{"compound": "IrNi3GeSi3", "space_group": "Pm, #6", "method": "DFT (r2SCAN)", "remark": "doubtful: it includes the strain energy of another functional's geometry", "ΔE_f [eV/atom]": -0.5}
{"compound": "FeNbTe4", "space_group": "P2/m, #10", "method": "rev-vdW-DF2", "ΔE_f [eV/atom]": -0.2}
{"compound": "ZrWC2", "space_group": "R-3m, #166", "method": "DFT (LDA)", "remark": "doubtful: it includes the strain energy of another functional's geometry", "ΔE_f [eV/atom]": -0.5}
{"compound": "carbon", "system": "isolated sheet, uniaxially strained in-plane by -1%, normal to a shortest lattice vector", "method": "revPBE", "frequency of the lowest Γ-point optical mode (negative values denote imaginary frequencies) [1/cm]": 860.7}
{"compound": "InScO3", "space_group": "P3m1, #156", "system": "biaxially strained by +1.2% in the (11-20) plane", "method": "DFT (r2SCAN)", "out-of-plane strain normal to (11-20) [%]": -1.107}
{"compound": "ordered Ta0.25Nb0.75Te2", "space_group": "P2/m, #10", "method": "DFT-PBE", "near-Fermi-level density of states (DOS, window half-width ≈ 0.4 eV) [states/eV per atom]": 0.642}
{"compound": "ordered Ga0.5Al0.5P", "space_group": "R3m, #160", "system": "biaxially strained by +1% in the (11-20) plane", "method": "PBE+D3(BJ)", "remark": "doubtful", "electron effective mass [m_e]": 0.40}
{"compound": "TiCrCl6", "system": "sheet", "method": "hybrid DFT (HSE06)", "valence band maximum below the vacuum level [eV]": 6.7}
{"compound": "CdSn2SSe2", "space_group": "P3m1, #156", "system": "in the unit cell of PbSn2SSe2", "method": "hybrid DFT (HSE06)", "calculated E_g [eV]": 0.5}
{"compound": "Mg2AsI", "space_group": "R3m, #160", "method": "DFT-PBE", "calculated E_g^dir [eV]": 0.730}
{"compound": "Sr2SiN2Cl2", "space_group": "C2/m, #12", "method": "DFT (LDA)", "directionally averaged hole effective mass (harmonic mean) [m_e]": 1.450}
{"compound": "Mn3AlC", "space_group": "Pm-3m", "system": "spins alternating (111) planes", "method": "DFT-PBE", "near-Fermi-level density of states (DOS, window half-width ≈ 0.4 eV) [states/eV per atom]": 0.839, "maximum local spin moment [Bohr magnetons]": 1.572, "energy referenced to the solution from a ferromagnetic initial guess [meV per Mn atom]": 8.59, "lab value": "Mn3AlC (perovskite type, Pm-3m): ordered moment 1.25 μB (for Mn)"}